Relaxed structures from a DFT study of interstitial H near the interface of Al2O3 on Ge(001)

They can include metastable forms and reference structures, such as a clean host or a free molecule. Learned potentials proposed many of the starting structures, and made any amorphous part.

A periodic cell (Al52Ge96H5O90, net moment 1 μB), relaxed in HSE06:
243
Lattice="11.3521 0 0 0 11.3521 0 0.9681 0.4424 29.8057" pbc="T T T"
O 8.539 8.73 0.083
H 7.756 4.593 0.431
Ge 2.065 1.963 0.533
Ge 4.401 4.225 0.479
Ge 5.009 10.557 0.459
Ge 7.459 1.429 0.69
Ge 10.69 4.886 0.772
Ge 1.106 6.585 0.833
Ge 7.42 7.474 0.785
Ge 9.876 9.701 0.863
Ge 8.46 5.418 1.551
Ge 3.33 0.298 1.899
Ge 5.946 2.913 1.961
Ge 0.344 3.039 1.976
Ge 3.106 5.75 1.955
Ge 5.858 8.823 2.023
Ge 0.228 8.478 2.091
Ge 8.788 0.075 2.178
Ge 1.749 10.121 3.23
Ge 4.487 7.26 3.345
Ge 10.296 1.554 3.4
Ge 7.312 4.383 3.419
Ge 4.616 1.555 3.51
Ge 1.812 4.313 3.488
Ge 10.211 7.188 3.617
Ge 7.368 10.018 3.559
Ge 0.37 0.133 4.791
Ge 8.813 2.973 4.797
Ge 5.943 5.865 4.805
Ge 3.087 8.683 4.765
Ge 5.991 0.126 4.924
Ge 3.187 2.935 4.927
Ge 0.337 5.723 4.877
Ge 8.786 8.619 4.963
Ge 1.706 7.246 6.244
Ge 1.74 1.522 6.301
Ge 7.424 1.566 6.285
Ge 4.579 4.422 6.274
Ge 10.229 4.354 6.268
Ge 7.354 7.204 6.322
Ge 4.526 10.047 6.253
Ge 10.266 10.092 6.253
Ge 8.846 0.147 7.694
Ge 0.289 2.95 7.688
Ge 5.991 2.991 7.687
Ge 3.139 5.828 7.672
Ge 8.818 5.781 7.685
Ge 0.284 8.642 7.678
Ge 5.942 8.655 7.695
Ge 3.151 11.454 7.702
Ge 4.571 1.546 9.108
Ge 10.244 1.555 9.131
Ge 1.713 4.395 9.095
Ge 7.421 4.374 9.112
Ge 4.54 7.237 9.105
Ge 10.216 7.218 9.117
Ge 1.712 10.05 9.088
Ge 7.392 10.073 9.1
Ge 6.017 0.163 10.547
Ge 3.099 2.933 10.513
Ge 8.813 2.958 10.544
Ge 5.997 5.823 10.468
Ge 11.657 5.81 10.544
Ge 3.104 8.637 10.503
Ge 8.789 8.642 10.534
Ge 11.682 11.486 10.501
Ge 4.568 4.391 11.819
Ge 4.517 10.076 11.871
Ge 10.235 10.11 11.883
Ge 1.692 1.519 12.005
Ge 7.443 1.559 12.024
Ge 10.261 4.342 11.954
Ge 7.355 7.21 11.96
Ge 1.702 7.269 11.978
Ge 5.938 3.042 13.31
Ge 3.179 5.772 13.252
Ge 8.835 5.775 13.326
Ge 5.872 8.665 13.304
Ge 11.627 8.767 13.355
Ge 3.147 11.43 13.39
Ge 8.962 11.511 13.415
Ge 11.557 2.858 13.459
Ge 1.803 4.311 14.636
Ge 7.361 10.092 14.595
Ge 4.65 1.496 14.723
Ge 10.192 7.31 14.686
Ge 7.451 4.327 14.777
Ge 4.474 7.204 14.751
Ge 1.651 10.154 14.916
Ge 10.128 1.622 15.151
Ge 11.773 5.89 15.829
Ge 6.458 0.501 15.968
Ge 6.261 6.062 15.993
Ge 8.552 8.577 16.031
Ge 3.103 2.789 16.102
Ge 2.781 8.357 16.154
Ge 7.929 2.484 16.37
Ge 0.575 0.437 16.558
O 7.456 7.248 16.666
O 1.506 7.062 16.816
H 11.052 5.21 17.008
O 1.765 1.907 17.077
O 6.372 3.143 17.37
O 9.094 9.497 17.378
H 5.958 11.512 17.359
O 3.596 9.119 17.458
O 3.575 3.545 17.639
O 5.783 5.848 17.717
O 8.702 2.336 18.042
O 11.711 10.987 18.066
O 6.477 9.154 18.201
Al 5.247 4.222 18.393
Al 6.598 7.352 18.544
Al 1.839 3.147 18.565
Al 0.987 6.754 18.58
Al 4.784 9.175 18.685
O 1.683 5.087 18.797
Al 7.043 2.403 18.964
O 11.407 3.059 18.969
Al 8.351 9.364 18.985
O 5.79 1.251 19.194
O 1.26 8.321 19.174
O 10.747 6.203 19.318
O 8.139 7.571 19.383
Al 11.695 9.776 19.369
Al 9.862 2.224 19.526
O 5.057 7.677 19.569
O 6.592 3.935 19.728
O 4.36 4.775 19.818
O 10.063 9.156 19.826
O 4.454 10.392 19.919
Al 11.196 4.576 20.018
O 7.712 10.648 20.045
O 2.487 3.009 20.215
Al 6.028 11.281 20.209
O 8.109 1.882 20.327
Al 2.703 4.922 20.321
Al 9.785 7.43 20.32
O 10.265 0.7 20.543
O 9.758 3.738 20.661
O 1.357 10.693 20.682
Al 5.613 4.425 21.128
O 2.947 6.571 21.075
Al 3.095 10.474 21.078
O 1.055 4.96 21.266
Al 4.518 7.493 21.257
Al 8.55 11.665 21.336
Al 11.621 0.438 21.639
Al 8.393 3.121 21.582
O 5.647 6.124 21.686
O 11.158 7.364 21.708
O 8.769 6.975 21.809
Al 2.72 2.388 21.863
Al 1.387 6.602 21.915
O 3.444 0.651 22.003
O 3.509 8.989 21.995
O 6.254 11.513 21.982
O 4.558 3.297 22.051
O 6.239 8.508 22.103
O 0.966 1.891 22.312
O 7.254 4.215 22.322
Al 7.066 6.976 22.272
O 8.805 1.678 22.553
O 8.496 10.342 22.664
Al 4.899 0.596 23.05
Al 10.031 7.099 23.046
Al 6.755 9.869 23.094
O 11.272 10.886 23.142
O 2.571 3.246 23.485
O 1.698 6.692 23.576
Al 4.291 3.454 23.797
Al 3.85 9.065 23.751
O 7.382 6.436 23.94
O 5.105 10.375 23.857
Al 0.893 2.69 24.036
Al 9.758 10.249 23.953
Al 7.103 4.582 24.083
O 10.372 5.784 24.226
O 10.003 8.457 24.16
O 4.818 1.824 24.299
Al 8.861 1.838 24.264
O 10.29 2.894 24.409
O 4.42 7.591 24.373
O 7.366 2.76 24.547
O 5.295 4.768 24.51
Al 1.043 10.909 24.549
O 2.584 10.018 24.632
Al 12.116 5.921 24.719
O 7.125 9.117 24.82
O 1.311 1.231 25.037
O 9.027 11.57 24.969
O 0.866 4.235 25.168
Al 9.926 4.392 25.379
Al 4.889 6.336 25.422
Al 7.622 7.466 25.357
O 11.213 10.064 25.569
O 8.148 4.703 25.652
Al 10.707 8.255 25.92
Al 5.162 1.47 26.042
O 12.012 6.985 26.13
Al 6.406 9.985 26.246
O 6.57 11.738 26.152
Al 7.296 3.23 26.301
O 9.03 7.637 26.383
Al 3.238 10.148 26.357
O 3.709 0.583 26.454
O 6.322 6.881 26.453
Al 2.106 1.439 26.738
O 2.755 3.091 26.66
O 3.769 5.877 26.714
Al 8.392 11.679 26.698
O 5.656 2.974 26.802
O 8.509 2.143 26.884
Al 0.903 3.835 26.943
O 4.871 9.609 26.945
O 10.443 4.05 27.034
O 2.75 8.509 26.959
O 1.68 10.976 27.216
Al 2.135 6.836 27.263
O 7.905 9.979 27.29
Al 11.251 10.569 27.42
O 11.925 2.165 27.471
Al 3.451 4.349 27.606
O 10.682 8.909 27.631
O 9.975 11.742 27.555
Al 10.128 2.271 27.752
O 1.773 5.091 27.837
Al 8.952 8.675 27.899
Al 6.349 6.832 28.259
Al 3.852 8.622 28.429
O 6.226 5.201 28.878
O 7.924 7.541 28.859
H 5.564 10.466 28.919
O 2.566 1.37 29.02
O 2.505 7.342 28.973
Al 2.115 11.048 28.984
O 5.194 7.77 29.065
H 11.225 4.974 29.169
O 11.757 10.769 29.291
O 9.579 2.57 29.415
O 3.949 3.771 29.373
O 3.282 9.935 29.443
O 7.283 0.75 29.715

A periodic cell (Al104Ge192H9O180, charge +1), relaxed in HSE06:
485
Lattice="11.3521 11.3521 0 -11.3521 11.3521 0 0.9681 0.4424 29.8057" pbc="T T T"
O -2.824 8.747 0.074
O 8.537 8.749 0.078
Ge -6.387 10.534 0.439
Ge 5.017 10.559 0.433
Ge -9.299 13.319 0.522
Ge 2.072 13.304 0.527
Ge -6.981 15.616 0.473
Ge 4.392 15.586 0.48
Ge -0.763 4.879 0.737
Ge 7.469 12.781 0.672
Ge 1.069 6.553 0.8
Ge -3.884 7.448 0.813
Ge 7.47 7.465 0.82
Ge -1.46 9.683 0.845
Ge -3.996 12.738 0.822
Ge -0.716 16.266 0.79
Ge 1.108 17.941 0.822
Ge -1.473 21.073 0.86
Ge 0.305 3.051 1.934
Ge -8.029 11.658 1.902
Ge 3.351 11.652 1.901
Ge 5.978 14.296 1.918
Ge 0.337 14.402 1.948
Ge 3.07 5.769 1.962
Ge -5.516 8.794 1.979
Ge 5.845 8.811 1.993
Ge -5.433 14.352 1.977
Ge 3.094 17.107 1.962
Ge -2.507 5.856 2.101
Ge 0.257 8.481 2.08
Ge -2.503 17.228 2.113
Ge 0.244 19.855 2.081
Ge -2.517 11.415 2.178
Ge 8.781 11.435 2.176
Ge -9.6 10.132 3.243
Ge 1.761 10.131 3.229
Ge -6.877 7.266 3.346
Ge 4.474 7.273 3.337
Ge -1.063 1.563 3.388
Ge -4.017 4.417 3.369
Ge -1.048 12.932 3.4
Ge -4.001 15.788 3.395
Ge 1.761 4.329 3.47
Ge -4.016 10.029 3.524
Ge 7.346 10.028 3.542
Ge -6.744 12.94 3.515
Ge 4.634 12.957 3.494
Ge 1.78 15.688 3.484
Ge -1.168 7.243 3.617
Ge -1.158 18.606 3.631
Ge -2.549 2.988 4.782
Ge -5.41 5.863 4.791
Ge 5.932 5.875 4.798
Ge -8.264 8.693 4.778
Ge 3.086 8.694 4.777
Ge -10.992 11.5 4.795
Ge 0.369 11.492 4.791
Ge -2.546 14.34 4.796
Ge 0.314 5.766 4.877
Ge -5.363 11.499 4.918
Ge 5.985 11.503 4.915
Ge -8.198 14.318 4.919
Ge 3.174 14.312 4.915
Ge 0.32 17.119 4.881
Ge -2.58 8.672 4.965
Ge -2.58 20.024 4.98
Ge 1.7 7.255 6.246
Ge -6.828 10.066 6.249
Ge 4.524 10.07 6.246
Ge -1.136 4.373 6.255
Ge -4.004 7.222 6.303
Ge -1.098 10.116 6.258
Ge -9.619 12.887 6.297
Ge -3.929 12.93 6.282
Ge 1.741 12.889 6.291
Ge 7.424 12.931 6.276
Ge -1.13 15.729 6.262
Ge -6.789 15.789 6.266
Ge 4.57 15.789 6.267
Ge -4.003 18.574 6.313
Ge 1.703 18.61 6.252
Ge -1.097 21.471 6.265
Ge 0.28 2.971 7.683
Ge -2.542 5.799 7.68
Ge 3.133 5.844 7.677
Ge -5.414 8.668 7.692
Ge 0.277 8.657 7.68
Ge 5.935 8.671 7.693
Ge -8.205 11.469 7.705
Ge -2.509 11.518 7.703
Ge 3.146 11.468 7.705
Ge 8.84 11.521 7.703
Ge 0.286 14.32 7.682
Ge -5.372 14.355 7.683
Ge 5.985 14.353 7.682
Ge -2.544 17.149 7.686
Ge 3.137 17.195 7.677
Ge 0.278 20.011 7.683
Ge -1.112 1.577 9.132
Ge -3.939 4.39 9.106
Ge 1.706 4.409 9.092
Ge -1.142 7.231 9.114
Ge -6.817 7.254 9.107
Ge 4.533 7.254 9.106
Ge -3.964 10.084 9.097
Ge 1.703 10.065 9.089
Ge 7.387 10.087 9.097
Ge -6.786 12.911 9.108
Ge -1.11 12.928 9.131
Ge 4.567 12.911 9.106
Ge -3.941 15.74 9.109
Ge 1.709 15.761 9.092
Ge -1.142 18.584 9.116
Ge 1.705 21.418 9.091
Ge 3.096 2.949 10.517
Ge 0.301 5.825 10.546
Ge 5.987 5.834 10.472
Ge 3.094 8.65 10.512
Ge -2.569 8.654 10.537
Ge 8.782 8.655 10.537
Ge 0.323 11.502 10.507
Ge 11.675 11.503 10.507
Ge -2.545 14.325 10.549
Ge 3.098 14.3 10.517
Ge 8.808 14.328 10.549
Ge 0.302 17.176 10.545
Ge 5.989 17.186 10.472
Ge 3.095 20.002 10.512
Ge -5.343 11.523 10.551
Ge 6.008 11.523 10.551
Ge 4.565 4.4 11.825
Ge 4.566 15.752 11.825
Ge -6.841 10.087 11.877
Ge -1.125 10.121 11.884
Ge 4.51 10.087 11.877
Ge 10.226 10.123 11.883
Ge 1.691 1.533 12.006
Ge -1.091 4.358 11.953
Ge -4.003 7.222 11.962
Ge 7.349 7.223 11.962
Ge 1.695 7.277 11.986
Ge -3.913 12.917 12.024
Ge 1.692 12.884 12.005
Ge 7.438 12.919 12.023
Ge -1.091 15.709 11.952
Ge 1.695 18.629 11.985
Ge -2.517 5.788 13.329
Ge 3.177 5.777 13.263
Ge -5.492 8.669 13.311
Ge 5.86 8.669 13.311
Ge -5.414 14.405 13.317
Ge 5.939 14.405 13.317
Ge -2.516 17.141 13.328
Ge 3.177 17.129 13.262
Ge 0.265 8.781 13.361
Ge -8.213 11.437 13.4
Ge 3.139 11.436 13.4
Ge -2.401 11.512 13.425
Ge 8.951 11.514 13.425
Ge 0.265 20.134 13.361
Ge 0.208 2.88 13.465
Ge 0.208 14.231 13.463
Ge -4.008 10.099 14.602
Ge 7.345 10.099 14.602
Ge 1.8 4.321 14.652
Ge -1.171 7.324 14.69
Ge -6.705 12.856 14.723
Ge 4.648 12.856 14.722
Ge 1.8 15.672 14.651
Ge -1.17 18.677 14.691
Ge 4.475 7.204 14.762
Ge -3.885 15.682 14.78
Ge 7.467 15.681 14.782
Ge 4.475 18.556 14.76
Ge 1.645 10.155 14.922
Ge 1.644 21.509 14.922
Ge -1.225 12.986 15.144
Ge 10.125 12.989 15.146
Ge 0.412 5.902 15.833
Ge 0.412 17.254 15.833
Ge -5.085 6.057 15.997
Ge 6.268 6.058 15.999
Ge -2.811 8.586 16.039
Ge 8.543 8.588 16.041
Ge -4.911 11.851 15.98
Ge 6.441 11.85 15.981
Ge -8.25 14.146 16.113
Ge 3.102 14.145 16.11
Ge 2.78 8.358 16.162
Ge 2.78 19.711 16.16
Ge -3.428 13.828 16.384
Ge 7.921 13.828 16.391
Ge 0.573 0.443 16.572
Ge 0.574 11.792 16.57
O -3.9 7.253 16.675
O 7.453 7.254 16.677
O 1.501 7.066 16.824
O 1.503 18.418 16.824
H -0.31 5.221 17.012
H -0.311 16.574 17.011
O 1.766 1.911 17.091
O 1.769 13.258 17.089
O -2.258 9.497 17.388
O 9.095 9.498 17.39
H -5.429 11.489 17.358
H 5.919 11.487 17.358
O -4.969 14.49 17.378
O 6.381 14.488 17.38
O -7.762 9.118 17.468
O 3.589 9.114 17.473
O 3.584 3.541 17.65
O 3.582 14.892 17.649
O 5.79 5.841 17.723
O 5.788 17.192 17.722
O 0.356 10.992 18.078
O -2.646 13.675 18.051
O 8.703 13.674 18.058
O 0.354 22.348 18.079
O -4.874 9.153 18.211
O 6.479 9.153 18.212
Al -6.1 15.57 18.4
Al 5.25 15.57 18.4
Al -4.752 7.348 18.546
Al 6.603 7.349 18.548
Al 1.838 3.145 18.575
Al 0.985 6.749 18.586
Al 1.842 14.493 18.573
Al 0.987 18.105 18.586
Al -6.568 9.171 18.69
Al 4.785 9.17 18.693
O 1.686 5.083 18.803
O 1.682 16.435 18.806
O 0.055 3.056 18.983
Al -3.003 9.36 18.993
Al 8.352 9.361 18.997
Al -4.305 13.747 18.974
Al 7.045 13.747 18.98
O 0.06 14.405 18.974
O 1.255 8.316 19.185
O -5.562 12.603 19.208
O 5.789 12.6 19.21
O 1.259 19.673 19.183
O -0.606 6.196 19.328
O -0.602 17.553 19.329
O -3.213 7.567 19.39
Al 0.341 9.772 19.375
O -3.21 18.92 19.392
Al 0.342 21.127 19.376
Al -1.484 13.569 19.527
Al 9.863 13.569 19.538
O -6.295 7.671 19.571
O 5.062 7.67 19.576
O -4.754 15.281 19.737
O 6.591 15.281 19.737
O 4.364 4.771 19.827
O -1.291 9.154 19.836
O 4.36 16.123 19.826
O -1.288 20.506 19.838
O -6.897 10.386 19.927
O 4.456 10.384 19.93
Al -0.159 4.571 20.03
Al -0.151 15.924 20.021
O -3.64 10.644 20.053
O 7.713 10.643 20.058
O 2.49 3.007 20.226
Al -5.325 11.275 20.216
Al 6.029 11.273 20.218
O 2.487 14.356 20.226
Al 2.705 4.919 20.326
Al -1.568 7.426 20.325
O -3.239 13.225 20.334
O 8.108 13.227 20.343
Al 2.703 16.27 20.327
Al -1.566 18.779 20.327
O -1.08 12.045 20.548
O 10.266 12.046 20.556
O -1.594 3.731 20.677
O 1.36 10.685 20.692
O -1.589 15.084 20.664
O 1.358 22.04 20.692
O 2.95 6.566 21.08
Al -8.257 10.466 21.084
Al 3.097 10.465 21.088
Al -5.737 15.77 21.134
Al 5.61 15.77 21.135
O 2.946 17.919 21.079
O 1.057 4.958 21.274
Al 4.522 7.483 21.26
Al -2.792 11.658 21.332
Al 8.553 11.657 21.346
O 1.057 16.304 21.276
Al 4.518 18.837 21.256
Al 0.274 11.784 21.645
Al 11.623 11.784 21.648
Al -2.955 14.468 21.581
Al 8.394 14.463 21.598
O 5.649 6.115 21.701
O -0.193 7.363 21.714
O 5.645 17.469 21.695
O -0.19 18.712 21.722
O -2.583 6.969 21.817
O -2.581 18.321 21.818
Al 2.724 2.382 21.87
Al 1.389 6.602 21.917
Al 2.725 13.738 21.873
Al 1.389 17.947 21.922
O -7.84 8.981 22.002
O 3.515 8.979 22.005
O -5.1 11.499 21.993
O 6.252 11.499 21.995
O -7.907 11.995 22.013
O 3.443 11.996 22.017
O -5.113 8.499 22.11
O 6.24 8.498 22.119
O -6.784 14.64 22.061
O 4.547 14.648 22.062
O 0.97 1.884 22.323
Al -4.286 6.967 22.277
Al 7.069 6.967 22.282
O 0.969 13.235 22.326
O -4.087 15.562 22.329
O 7.248 15.554 22.333
O -2.532 13.023 22.551
O 8.805 13.018 22.568
O -2.853 10.337 22.667
O 8.498 10.332 22.675
Al -1.318 7.091 23.049
Al -4.597 9.864 23.092
Al 6.758 9.862 23.102
Al -6.454 11.936 23.058
Al 4.898 11.933 23.061
Al -1.321 18.444 23.053
O -0.077 10.879 23.151
O 11.271 10.878 23.151
O 2.578 3.237 23.495
O 2.569 14.591 23.509
O 1.701 6.693 23.579
O 1.711 18.026 23.584
Al 3.859 9.049 23.758
Al -7.499 9.055 23.756
Al -7.053 14.796 23.805
Al 4.293 14.799 23.809
O -3.971 6.424 23.946
Al -1.593 10.235 23.948
O -6.243 10.365 23.872
O 5.11 10.364 23.875
Al 0.897 2.682 24.041
Al 9.758 10.239 23.961
Al 0.898 14.022 24.044
O -3.958 17.777 23.953
Al -4.239 15.928 24.083
Al 7.101 15.924 24.091
O -0.978 5.779 24.231
O -1.345 8.449 24.168
O -0.976 17.124 24.229
O -1.351 19.796 24.176
O -6.527 13.164 24.309
Al -2.491 13.167 24.258
O 4.824 13.167 24.307
Al 8.864 13.178 24.279
O -1.061 2.885 24.419
O 4.43 7.582 24.398
O -1.055 14.209 24.443
O 4.422 18.941 24.396
O -3.981 14.092 24.54
O -6.043 16.105 24.528
O 5.294 16.111 24.526
O -8.768 10.009 24.634
O 2.592 10.006 24.636
Al 1.051 10.894 24.552
O 7.367 14.101 24.559
Al 1.043 22.255 24.553
Al 0.767 5.914 24.718
Al 0.767 17.267 24.724
O -4.218 9.102 24.823
O 7.135 9.104 24.833
O 1.313 1.223 25.046
O -2.319 11.552 24.979
O 9.031 11.556 24.985
O 1.319 12.568 25.05
O 0.868 4.229 25.172
O 0.835 15.579 25.193
Al -1.427 4.386 25.38
Al 4.902 6.322 25.439
Al -3.722 7.45 25.361
Al 7.639 7.458 25.368
Al -1.405 15.729 25.377
Al 4.892 17.679 25.435
O -0.13 10.055 25.583
O -0.135 21.407 25.579
O -3.204 4.697 25.66
O -3.184 16.027 25.657
Al -0.641 8.242 25.924
Al -0.639 19.601 25.932
Al -6.186 12.8 26.047
Al 5.183 12.807 26.044
O 0.665 6.977 26.132
O 0.661 18.322 26.14
Al -4.951 9.952 26.244
O -4.78 11.708 26.159
O 6.582 11.717 26.168
Al 6.417 9.963 26.26
Al -4.056 14.557 26.281
Al 7.302 14.575 26.311
O -2.316 7.624 26.393
Al -8.119 10.14 26.355
Al 3.251 10.134 26.356
O -2.311 18.975 26.406
O -5.022 6.877 26.466
O 6.344 6.86 26.471
O -7.641 11.924 26.459
O 3.726 11.924 26.458
O 2.751 3.089 26.666
O 3.768 5.866 26.724
Al -2.975 11.638 26.695
Al 8.397 11.661 26.713
Al -9.243 12.786 26.744
Al 2.13 12.773 26.739
O 2.741 14.444 26.679
O 3.758 17.219 26.721
O -5.678 14.294 26.813
O 5.662 14.31 26.812
Al 0.895 3.829 26.946
O -6.486 9.597 26.949
O -2.85 13.462 26.881
O 8.513 13.481 26.887
O -0.912 4.045 27.037
O 2.758 8.501 26.96
O 4.88 9.594 26.957
Al 0.92 15.174 26.96
O 2.748 19.856 26.965
O -0.922 15.358 27.061
O -9.666 10.967 27.219
O 1.695 10.964 27.217
Al 2.138 6.832 27.26
O -3.449 9.947 27.307
O 7.911 9.952 27.315
Al 2.139 18.184 27.269
Al -0.085 10.549 27.419
Al -0.094 21.915 27.426
O 0.573 2.159 27.476
O 0.58 13.491 27.468
Al 3.424 4.351 27.615
O -0.66 8.895 27.641
O -1.379 11.727 27.57
O 9.977 11.73 27.573
Al -1.197 13.562 27.614
Al 3.448 15.7 27.625
O -0.65 20.251 27.645
Al 10.13 13.616 27.75
O 1.753 5.088 27.855
Al -2.387 8.646 27.918
Al 8.975 8.659 27.929
O 1.758 16.436 27.87
Al -4.97 6.825 28.272
Al 6.398 6.816 28.276
Al 3.881 8.607 28.423
Al 3.881 19.971 28.42
O -3.359 7.459 28.895
H -5.795 10.531 28.857
H 5.55 10.501 28.888
O -5.059 16.541 28.915
O 6.22 16.55 28.877
O -3.351 18.817 28.903
O 2.537 7.322 28.966
Al -9.221 11.04 28.983
Al 2.136 11.033 28.982
O -8.766 12.716 29.006
O 2.571 12.713 29.01
O 2.552 18.673 28.973
O -6.104 7.803 29.061
O 5.235 7.763 29.058
H -0.375 5.033 29.171
H -0.324 16.408 29.216
O 0.415 10.775 29.28
O 0.419 22.129 29.292
O 3.954 3.78 29.361
O -8.051 9.927 29.443
O 3.298 9.916 29.442
O 9.582 13.946 29.407
O -1.871 13.998 29.359
H -1.985 14.956 29.353
O 3.951 15.117 29.372
O -4.081 12.102 29.734
O 7.292 12.105 29.694
